First-principles data

Task: estimate the DFT (PBE) result for CsK<sub>2</sub>RbN<sub>2</sub>O<sub>16</sub>Br<sub>2</sub> (C222, no. 21).
Answer: average distance between Rb and its 12 nearest neighbours 3.211 Å